First-principles data

MoP (P-6m2), Cd impurity, chemical potentials bounded by the elemental phases or spontaneous vacancy formation, competing compounds not considered; PBEsol on r²SCAN geometries (remark: the same calculation in r2SCAN missed its lab check; this route is in doubt); activation energy for Mo-vacancy-mediated diffusion at equilibrium under Mo-rich conditions, referenced to the most stable site 7.59 eV; Q (V_Mo mechanism, equilibrium, P-rich, from the most stable site) 4.68 eV
Mo₂C (Pbcn), Re impurity, chemical potentials bounded by the elemental phases or spontaneous vacancy formation, competing compounds not considered; RPBE on r²SCAN geometries (remark: the same calculation in r2SCAN missed its lab check); activation energy for Mo-vacancy-mediated diffusion at equilibrium under Mo-rich conditions, referenced to the most stable site 4.96 eV; Q (V_Mo mechanism, equilibrium, C-rich, from the most stable site) 4.68 eV
Mo₃Si (Pm-3n), Fe impurity, chemical potentials bounded by the elemental phases or spontaneous vacancy formation, competing compounds not considered; r2SCAN meta-GGA (remark: this method missed its lab check; this route is in doubt); activation energy for Mo-vacancy-mediated diffusion at equilibrium under Mo-rich conditions, referenced to the most stable site 5.23 eV; Q (V_Mo mechanism, equilibrium, Si-rich, from the most stable site) 4.06 eV
Mo₃Al (Pm-3n), Be impurity, chemical potentials bounded by the elemental phases or spontaneous vacancy formation, competing compounds not considered; optB86b-vdW on r²SCAN geometries (remark: the same calculation in r2SCAN missed its lab check; this route is in doubt); activation energy for Mo-vacancy-mediated diffusion at equilibrium under Mo-rich conditions, referenced to the most stable site 6.92 eV; Q (V_Mo mechanism, equilibrium, Al-rich, from the most stable site) 5.40 eV